DFT results

According to DFT-HSE06, an Ir substitutional on Ga (Ir_Ga) in B1 gallium nitride (1 in 27) has a ΔE_sub of 2.05 eV.
According to r²SCAN+D3(BJ)-ATM, a Mo substitutional on Bi (Mo_Bi) in orthorhombic Cu3BiS4 [Pmn21] (1 in 4) (remark: doubtful: it includes the strain energy of another functional's geometry) has a ΔE_sub of -1.16 eV.
At the DFT-r2SCAN level, a Ga substitutional on Ge (Ga_Ge) (3-fold site) in monoclinic Co2Hf3Ge4 [C2/m] (1 in 16) (remark: doubtful: the cells may be in different spin or electronic states, so their differences needn't come from the stated change) shows a ΔE_sub of -0.61 eV.
According to DFT-PBEsol, a F substitutional on C (F_C) (next to 6 W) in trigonal Ti2W3C2N3 [P3m1] (1 in 8) has a ΔE_sub of 2.81 eV.
At the DFT-r2SCAN level, Sb substituting for S (site 4 of 7) in Cd4Zn3S7 [Imm2] (1 in 14) shows a ΔE_sub of 2.95 eV.
At the DFT-r2SCAN level, an As substitutional on Si (As_Si) (4-fold site) in orthorhombic La2TiRh4Si3 [C222] (1 in 9) shows a ΔE_sub of -0.24 eV.
According to DFT-r2SCAN, a Sr substitutional on La (Sr_La) in orthorhombic LaScC [Pmmn] (1 in 12) has a ΔE_sub of 0.49 eV.
At the DFT (LDA) level, Au substituting for Pt in Pt2PdSi4 [R-3m] (1 in 8) (remark: doubtful: it includes the strain energy of another functional's geometry) shows a ΔE_sub of 1.76 eV.
At the DFT-r2SCAN level, an Au substitutional on Pd (Au_Pd) in tetragonal La2Pd2O5 [P42/m] (1 in 8) shows a ΔE_sub of 1.66 eV.
According to DFT-r2SCAN, Pb substituting for Li in LiNb3O8 [Cmcm] (1 in 4) has a ΔE_sub of 2.36 eV.
According to r²SCAN+D3(BJ), a Cl substitutional on Se (Cl_Se) (next to 1 Pt and 2 Sn) in monoclinic VSn2PtSe8 [P2/m] (1 in 16) has a ΔE_sub of -1.17 eV.
According to r²SCAN+D3(BJ)-ATM, an I substitutional on S (I_S) in hexagonal CuCNS [P63mc] (1 in 8) has a ΔE_sub of 2.21 eV.
At the DFT-r2SCAN level, a Mo substitutional on Sc (Mo_Sc) (site 2 of 2) in monoclinic Sc6PTe3Se2 [C2/m] (1 in 18) shows a ΔE_sub of 3.67 eV.
According to PET-OMAD-S (machine-learned potential), a Sn substitutional on Pd (Sn_Pd) (site 2 of 2) in D022 TaPd3 (1 in 27) has a ΔE_sub of 1.06 eV.
At the DFT-PBEsol level, a Ta substitutional on Nb (Ta_Nb) in orthorhombic TiNbWO8 [Amm2] (1 in 4) (remark: doubtful: two programs disagree under PBEsol) shows a ΔE_sub of -0.67 eV.
At the DFT-HSE06 level, Pb substituting for Ga in BaIrGa2 [P63/mmc] (1 in 16) shows a ΔE_sub of 0.59 eV.
At the PET-OMat-S (machine-learned potential) level, Ag substituting for Zn in Ba3Au2Zn2P4 [P-3m1] (1 in 8) shows a ΔE_sub of 0.48 eV.
At the r²SCAN+D3(BJ) level, a W substitutional on Zn (W_Zn) in LiNbO3-type zinc metastannate [R3c] (1 in 8) shows a ΔE_sub of 3.04 eV.
According to DFT-r2SCAN, a Mg substitutional on Ti (Mg_Ti) in cubic TiW7 [Im-3m] (1 in 4) has a ΔE_sub of 2.82 eV.
At the DFT-r2SCAN level, a Cr substitutional on Ta (Cr_Ta) in gamma′-TaCo3 (1 in 8) shows a ΔE_sub of 1.77 eV.
According to SevenNet-l3i5 (machine-learned potential), In substituting for Ag (site 3 of 3) in CaAg6Al6 [C2/m] (1 in 12) has a ΔE_sub of 0.62 eV.
At the r²SCAN+rVV10 level, Co substituting for Ga in hexagonal InGaO3 [P63/mmc] (1 in 8) shows a ΔE_sub of 3.07 eV.
According to DFT-r2SCAN, Hf substituting for Mo (next to 4 Mo and 12 Ru) in Ti3Mo3Ru7 [R3m] (1 in 12) has a ΔE_sub of -2.13 eV.
According to DFT-HSE06, a Sb substitutional on Ca (Sb_Ca) in orthorhombic Sr2CaO3 [Fddd] (1 in 4) (remark: doubtful: it includes the strain energy of another functional's geometry) has a ΔE_sub of 6.82 eV.